Computed values

Crystal; Case; Theory; Remark; Result
dissociation of adsorbed CH2CHCH into CHCHCH* and H* on Al-terminated NiAl(100); -; r2SCAN+rVV10//rev-vdW-DF2; the same calculation in rev-vdW-DF2 missed its lab check; activation barrier from the adsorbed reactant 0.89 eV
elementary step SiH2Cl2* → SiH2Cl* + Cl* on the Si termination of Mo3Si(110) at 7.4 nm⁻² Br precoverage; supercell area of 1.35 nm²; optB88-vdW//rev-vdW-DF2; the same calculation in rev-vdW-DF2 missed its lab check on clean surfaces' barriers; "activation barrier from the adsorbed reactant 2.55 eV; reverse activation barrier from the separately adsorbed products 1.03 eV; energy of the transition state relative to the gas-phase reactant 2.14 eV"